Calculated properties

Formula & Space group & System & Method & Remark & Result \\
\hline
SnGa20P15Sb6 & Cm & - & DFT (r2SCAN) & doubtful & largest local magnetic moment (spin contribution) 0.056 Bohr magnetons \\
TiSi4TaC6 & P3m1 & - & DFT (LDA) & - & electronic density of states near the Fermi level (within about 0.4 eV) 0.181 states/eV per atom \\
Cr23C6 & Fm-3m & Be(Cr) (12-fold site), 1/23 substitution & DFT (LDA) & doubtful: it includes the strain energy of another functional's geometry & energy of substitution -0.87 eV \\
Ga4NiTi5 & P4/mmm & (101) face, 11.0-Å-thick slab & DFT (r2SCAN) & - & E_surf 2.03 J m-2 \\
AlB3As4 & R3m & (11-20) surface, 7.0 Å film & DFT (r2SCAN) & - & computed energy band gap 0.82 eV \\
RuB2 & Pmmn & (110) surface, 9.7 Å film & DFT-PBEsol & - & work function φ 5.36 eV \\
stannite-type SnZnCu2Se4 & - & - & PBEsol+SOC & - & computed electronic gap between occupied and empty levels 0.000 eV \\
Ti2Ta2Ru3Cu & R3m & - & MACE-MPA-0 (machine-learned potential) & - & lowest optical phonon frequency at Γ (imaginary shown as negative) 46.72 cm^-1 \\